ScSb in No. 221 | r²SCAN | electrons per atom (filled shells, Sc 3d): 1.8 | band centre from the Fermi level (filled shells, Sc 3d): -1.95 eV | electrons per atom (filled shells, Sb 5s): 1.7 | band centre from the Fermi level (filled shells, Sb 5s): -9.56 eV | electrons per atom (filled shells, Sb 5p): 3.8 | band centre from the Fermi level (filled shells, Sb 5p): -2.98 eV
KPdPaSe3 in Cmcm | r²SCAN+rVV10 | nearest neighbours (Pd–Se): 2.53 Å | nearest neighbours (Pa–Se): 2.81 Å | nearest neighbours (K–Se): 3.27 Å
Ce3GeO8 in No. 121 | r²SCAN | mean electron effective mass: 47.00 m_e
C12H21N2NaS in No. 2 | r²SCAN+rVV10 | elastic constant (C44): 4.9 GPa | elastic constant (C55): 6.2 GPa | elastic constant (C66): 5.5 GPa | elastic constant (C14): -0.6 GPa | elastic constant (C15): 0.4 GPa | elastic constant (C16): -0.8 GPa
C8H11Cl3CuN4O3 in P-1 | r²SCAN+rVV10 | other spins edge below the valence band top: 0.19 eV | other spins edge above the conduction band bottom: 0.84 eV
CrPa4O10 in No. 2 | r²SCAN | states at the Fermi level per eV per atom of its element (Cr 3d): 0.036 | states at the Fermi level per eV per atom of its element (Pa 6d): 0.048 | states at the Fermi level per eV per atom of its element (Pa 5f): 1.16 | states at the Fermi level per eV per atom of its element (O 2p): 0.016
Sr2ZnGa4Ge3 in No. 115 | r²SCAN (remark: metallic, and in good metals electrons carry most of the heat) | bulk over shear modulus: 2.31 | longitudinal sound speed: 3.99 km/s | transverse sound speed: 2.09 km/s | mean sound speed: 2.34 km/s | Debye temperature: 251 K | minimum lattice thermal conductivity: 0.59 W/(m K)
Ba6RhPdIn in No. 149 | r²SCAN | permittivity at 633 nm (ε1): -2.7 | permittivity at 633 nm (ε2): 9.9
NpPtPH in No. 156 | r²SCAN | reflectance (450 nm): 39 % | reflectance (550 nm): 37 % | reflectance (633 nm): 41 % | reflectance (650 nm): 42 %
Na2CuPdF8 in No. 65 | r²SCAN | mean electron effective mass: 5.70 m_e
C9H11FN2O3 in P-1 | r²SCAN+rVV10 | bulk modulus: 15 GPa
Ti2ICl3 in Pmn21 | HSE06 | sizes of the largest moments within atomic spheres (Ti): 1.55 μB
Sr3CaRh in No. 20 | r²SCAN+rVV10 | permittivity at 633 nm (ε1): -5.3 | permittivity at 633 nm (ε2): 7.6
Hg2Ga2I7 in No. 1 | r²SCAN+rVV10 | nearest neighbours (Ga–I): 2.51 Å | nearest neighbours (Hg–Hg): 2.82 Å
La2RuIn8 in P4/mmm | r²SCAN | plasma frequency: 3.95 eV | rms Fermi velocity: 6.28 ×10⁵ m/s | resistivity times mean free path: 21.0 ×10⁻¹⁶ Ω m² | lowest plasma frequency: 3.02 eV | highest plasma frequency: 4.33 eV | resistivity times mean free path along best axis: 17.6 ×10⁻¹⁶ Ω m²
Ni2TiGe in P63/mmc | r²SCAN | wavelength (dip in reflectance): 720 nm | reflectance (dip in reflectance): 45 %